Calculated properties

We ran r2SCAN molecular dynamics on one impact of a neutral 25 eV Ar atom on chlorinated monoclinic-phase HfO<sub>2</sub>(-111), 2.3 nm⁻² terminal Cl plus 6.9 nm⁻² bridging Cl (incident along the surface normal, impact point 0.1 Å from the centre of the widest gap among the topmost atoms, path 0.14 Å from O at 0.6 Å below the top and 1.89 Å from Hf at 0.1 Å below the top, substrate at 0 K, depths relative to the highest host atom, positive downward) (remark: the total energy wasn't well conserved; one trajectory, not a mean) and found that its E<sub>k</sub>(slab) after 39.9 fs is 3.87 eV, its E<sub>k</sub>(slab) after 41.8 fs is 5.37 eV, its E<sub>k</sub>(slab) after 86.1 fs is 11.13 eV, its E<sub>k</sub>(slab) after 158.7 fs is 7.45 eV, its E<sub>k</sub>(slab) after 221.7 fs is 8.81 eV and its E<sub>k</sub>(slab) after 263.7 fs is 8.95 eV.
We ran r2SCAN molecular dynamics on one impact of a neutral 50 eV Ar atom on β-Si<sub>3</sub>N<sub>4</sub>(0001) surface with 6.0 NH<sub>2</sub>/nm² and 6.0 NH/nm² (normal impact, aimed 0.1 Å from the top Si atom, perpendicular distances of the path 0.52 Å to H 0.9 Å above the top and 0.98 Å to N level with the top, slab temperature 0 K, depth zero at the host's highest atom, positive into the slab, negative above) (remark: one trajectory, not a mean) and found that its E<sub>k</sub>(slab) after 0.8 fs is 0.00 eV, its E<sub>k</sub>(slab) after 5 fs is 0.00 eV, its E<sub>k</sub>(slab) after 9.2 fs is 0.02 eV, its E<sub>k</sub>(slab) after 13.4 fs is 0.69 eV, its E<sub>k</sub>(slab) after 17.9 fs is 7.10 eV and its E<sub>k</sub>(slab) after 23.2 fs is 11.64 eV.
When one impact of a neutral 25 eV Ar atom on OH/H co-terminated Si(100)-(2×1), one of each per dimer, OH aligned on one side of the row (incidence along the normal, b = 0.97 Å to H at height 2.0 Å above the top and b = 0.73 Å to O at height 1.5 Å above the top, aimed 0.1 Å from the highest Si atom, slab at 0 K, depths referenced to the host's highest atom, positive below, negative above) is calculated with r2SCAN molecular dynamics (remark: the total energy wasn't well conserved; one trajectory, not a mean), the E<sub>k</sub>(slab) after 39.3 fs is 13.14 eV, the E<sub>k</sub>(slab) after 53 fs is 13.29 eV, the E<sub>k</sub>(slab) after 128.1 fs is 6.61 eV, the E<sub>k</sub>(slab) after 209.5 fs is 7.27 eV, the E<sub>k</sub>(slab) after 247.2 fs is 7.50 eV and the E<sub>k</sub>(slab) after 313.6 fs is 5.61 eV.
When one impact of a neutral 50 eV Ar atom on free sheet of graphene (normal incidence, impact parameters 1.10 and 1.11 Å to two top-layer C atoms, slab at 0 K, depth measured from the topmost host atom, positive inward) is calculated with r2SCAN molecular dynamics (remark: one trajectory, not a mean), the E<sub>k</sub>(slab) after 30.8 fs is 19.02 eV, the E<sub>k</sub>(slab) after 50.4 fs is 15.91 eV, the E<sub>k</sub>(slab) after 131.9 fs is 17.44 eV, the E<sub>k</sub>(slab) after 224 fs is 18.97 eV, the E<sub>k</sub>(slab) after 310.5 fs is 17.04 eV and the E<sub>k</sub>(slab) after 355.4 fs is 15.55 eV.
We ran r2SCAN molecular dynamics on one impact of a neutral 25 eV Kr atom on a-SiO<sub>2</sub> with 1.4 free OH/nm² (incident along the normal, aimed at a point 0.1 Å from the highest Si atom, on a line that passes 1.28 Å from O at the top and 1.96 Å from H 0.1 Å above the top, slab at 0 K, depths below the host's highest atom, negative above it) (remark: the total energy wasn't well conserved; one trajectory, not a mean; a learned potential made the glass) and found that its E<sub>k</sub>(slab) after 405.5 fs is 6.78 eV.